Calculated properties

SCAN+rVV10 gives Zn substituting for Li (site 3 of 3) in Li3TaO4 (P2/c) (1 in 12) a net spin magnetic moment per cell of 0.999 μ_B and a highest spin magnetic moment among all atomic sites of 0.238 μ_B. PBEsol predicts that a niobium-for-cadmium substitution (NbCd) in wurtz-stannite Cu₂CdSiSe₄ (sublattice concentration 1/4) has a net spin magnetic moment per cell of 1 μ_B and a highest spin magnetic moment among all atomic sites of 0.637 μ_B. PBEsol+U gives a rhenium-for-copper substitution (ReCu) in copper(I) tetracyanoborate (P4̄3m) (sublattice concentration 1/4) a net spin magnetic moment per cell of 1.999 μ_B and a highest spin magnetic moment among all atomic sites of 0.880 μ_B. r2SCAN+D3(BJ) gives a nitrogen-for-oxygen substitution (NO) in H₃OBr (R3m) (sublattice concentration 1/9) a net spin magnetic moment per cell of 1 μ_B. PBEsol predicts that neutral hydrogen at an interstitial site (Hᵢ) in SrRhO₆At (P312) (27 atoms per supercell) (remark: doubtful: the cell isn't fully relaxed) has a net spin magnetic moment per cell of 0.926 μ_B and a highest spin magnetic moment among all atomic sites of 0.261 μ_B. rev-vdW-DF2 predicts that Ni substituting for Rh in RhTe6I3 (R-3c) (1 in 4) has a net spin magnetic moment per cell of 0.998 μ_B and a highest spin magnetic moment among all atomic sites of 0.424 μ_B. mBEEF gives a neutral gallium-on-phosphorus antisite defect (GaP) in Ga₃AlPAs₃ (Pmm2) (32 atoms per supercell) (remark: doubtful) a net spin magnetic moment per cell of 0.295 μ_B and a highest spin magnetic moment among all atomic sites of 0.050 μ_B. r2SCAN predicts that a niobium-for-tin substitution (NbSn) in orthorhombic stannous sulfide (Pnma) (sublattice concentration 1/16) has a net spin magnetic moment per cell of 3 μ_B and a highest spin magnetic moment among all atomic sites of 1.722 μ_B. SCAN+rVV10 predicts that an oxygen-for-fluorine substitution (OF) (1-fold site) in cesium tetrafluoroantimonate (C2) (sublattice concentration 1/16) has a net spin magnetic moment per cell of 1 μ_B and a highest spin magnetic moment among all atomic sites of 0.272 μ_B. BLYP gives a niobium-for-titanium substitution (NbTi) in tetragonal strontium titanium trioxide (I4/mcm) (sublattice concentration 1/8) (remark: doubtful) a net spin magnetic moment per cell of 0.041 μ_B and a highest spin magnetic moment among all atomic sites of 0.006 μ_B. r2SCAN predicts that a neutral nitrogen monovacancy (VN) (site 1 of 5) in In₃Al₃N₅P (Cm) (36 atoms per supercell) (remark: doubtful: the moment doesn't fit the electron count, so bands are partly filled on this k-mesh) has a net spin magnetic moment per cell of 0.578 μ_B and a highest spin magnetic moment among all atomic sites of 0.037 μ_B. PBEsol predicts that a neutral O interstitial in MnWO4 (Cmcm) (36-atom cell) (remark: not the ground state) has a net spin magnetic moment per cell of 28 μ_B and a highest spin magnetic moment among all atomic sites of 4.062 μ_B.